Computed values

Within DFT-r2SCAN, ordered TaPtS$_3$Te$_{0.5}$Se$_{0.5}$ (#8) is found to have a computed band gap of 0.00 eV.

CaKNb$_2$O$_6$ (#65) (+1.5% shear strain between [010] and [001]) was studied in PBEsol+DMFT, where its computed band gap equals 0.00 eV.

Within DFT-HSE06, Mg$_5$Zr$_4$ (#139) (-2% biaxial strain in the (110) plane) is found to have a computed band gap of 0.00 eV.

Within DFT-r2SCAN, InPSTe2 (Imm2) (at 0.5 GPa) is found to have a computed band gap of 0.00 eV.

Within DFT-HSE06, CuMgScZn (#216) is found to have a computed band gap of 0.00 eV.

Within DFT-r2SCAN, Mg4Mn3S6Se (R3m) (on the lattice of Mg4Hg3S6Se) (remark: doubtful: two programs disagree under PBEsol) is found to have a computed band gap of 1.61 eV.

Within AM05, GaRu$_8$ (#139) (on the lattice of Cu8Ga) is found to have a computed band gap of 0.00 eV.

Within B3LYP, Hg$_2$MgTe$_3$ (#9) is found to have a computed band gap of 1.13 eV.

CsNaO$_4$PTl (#82) was studied in DFT-PBEsol, where its computed band gap equals 3.52 eV.

Within HSE06+D3(BJ), Cl$_2$CuH$_4$O$_2$ (#53) is found to have a computed band gap of 3.36 eV.

Within GW (G0W0@r2SCAN), ordered GaTe$_{0.5}$S$_{0.5}$ (#164) (P-3m1 order with 0% unlike pairs) is found to have a computed band gap of 1.83 eV.

GeNV$_3$ (#63) was studied in SCAN, where its computed band gap equals 0.00 eV.

Within DFT (LDA), Cd$_2$MgSeTe$_2$ (#71) is found to have a computed band gap of 0.00 eV.

Zr2InN (P63/mmc) (+1.6% biaxial strain in the (0001) plane, other dimensions held) was studied in HISS, where its computed band gap equals 0.00 eV.

C$_5$FeSe$_5$ (#15) was studied in DFT-HSE06, where its computed band gap equals 2.24 eV.

BaCaCdSb$_2$ (#36) (+3% uniaxial strain along [100], other dimensions held) was studied in DFT-r2SCAN, where its computed band gap equals 0.44 eV.